First-principles data

Formula; Symmetry; Method; Energy of formation [eV/atom]
Sr2FeSbO6; C2/m; r²SCAN+U; -2.46